crystalline Ru gate on a-ZrO$_{2}$, with 2 O/nm² at the interface
functional: r2SCAN
remark: a learned potential made the glass; this method failed its lab check
effective work function: 4.715 eV